interstitial carbon at an asymmetric 22° grain boundary in hexagonal close-packed ruthenium, boundary planes (10 -9 -1 7)/(5 -11 6 7), site at rank 1 of 101 in descending stability according to a machine-learned interatomic potential, solute atoms per area 0.84 nm⁻² by DFT (PBEsol) (remark: not checked against measurements; the solute changed the boundary's structure; may depend on the cell's size) -> solute segregation energy with respect to the most stable solute site in bulk Ru (negative for attraction) -1.92 eV